GGA-PBEsol gives Ta₂Nb₇ (space group C2/m) a V/N of 17.6 Å^3/atom. PET-OMat-S (machine-learned potential) predicts that IrNiGeSi (space group Pmn2₁) has a bulk elastic modulus of 164 GPa. HSE gives CaCuNiGa2 (space group I-4m2) a V/N of 17.7 Å^3/atom. HSE gives SnPb₂CGe₂ (space group I4̄m2) (+5.4% shear strain between [001] and [110]) a DOS within ~0.2 eV of E_F of 0.179 states/eV per atom, a strain energy per atom of 8.994 meV per atom and a shearing stress (τ) of 2.070 GPa. r²SCAN predicts that ordered Zr₀.₅Ti₀.₅NbSi (space group P4mm) has a formation energy per atom of -0.68 eV atom⁻¹. LDA gives alpha-hexacelsian (barium aluminum silicate) a formation energy per atom of -3.37 eV atom⁻¹. Experiment gives BaAl2Si2O8 (phase not stated) a formation enthalpy of -4222.1 kJ/mol (298 K). HSE predicts that ordered Sn₁.₅Ge₀.₅C (space group I4̄m2) has a calculated E_g of 0.00 eV. LDA (VWN) gives PdAuIn₂ (space group Fm3̄m) (on the lattice of PdNiIn2) a calculated E_g of 0.00 eV. r²SCAN gives Co₂RuSi₂ (space group I4/mmm) a lowest optical phonon frequency at Γ (imaginary shown as negative) of -52.50 cm⁻¹. GGA-PBEsol predicts that AlB₂N₃ (space group P3m1) has a V/N of 7.4 Å^3/atom. HSE gives AgGaSeTe (space group Cc) (at 1.5 GPa) (remark: without LO-TO splitting) a top zone-centre optical mode of 243 cm⁻¹. r²SCAN predicts that Na₂InI₃ (space group Immm) has a V/N of 37.1 Å^3/atom. HSE predicts that AgCuIn₂Se₃S (space group P1) has a directional harmonic mean hole mass ⟨1/m_h*⟩⁻¹ of 0.302 m_0 and an AgCuIn₂Se₄–AgCuIn₂S₄ mixing energy (I4̄ endmembers as reference) of 2.250 meV per atom. WC predicts that CsIrSe2 (space group P63/mmc) has a calculated minimum direct band gap of 1.020 eV. GGA-PBEsol gives MnInCd (space group Pmmm) a DOS within ~0.4 eV of E_F of 0.769 states/eV per atom, a VRH shear modulus G of 36.85 GPa, a polycrystalline Young's modulus (Hill) of 92.04 GPa, a maximum phonon frequency at Γ (simulation cell) of 238.4 cm⁻¹, a maximum local spin moment of 3.123 Bohr magnetons and a polycrystalline Poisson's ratio ν (Hill average) of 0.249. revTPSS predicts that Mg5PdIn (space group P4/mmm) has a V/N of 21.1 Å^3/atom.